1. 2H-WSe2 (P63/mmc) with a substitutional Mn_W density of 6.7×10²⁰ cm⁻³ (4.17% of the W sublattice), bulk, neutral dopants in a periodic supercell, pristine r2SCAN+rVV10 lattice constants, C2v site symmetry, SOC neglected: r2SCAN on r2SCAN+rVV10 geometries (remark: not checked against measurements; another form is close in energy, and other methods may prefer it; the valence band edge is ill-defined) mean energy of the minority-spin Mn d level in the conduction band relative to the VBM 1.79 eV, bottom of the minority-spin Mn d level in the conduction band above the valence band edge 1.34 eV, top of the minority-spin Mn d level in the conduction band above the valence band edge 2.06 eV, filling of the minority-spin CB level with Mn d character 0.0 %, Mn-projected weight of the minority-spin Mn d level within the conduction band 41 %